First-principles data

CdHgSeTe [No. 156], phosphorus dopant on a selenium site (site 1 of 3), on 1 of 9 sublattice sites / r²SCAN / substitution energy: 1.5 eV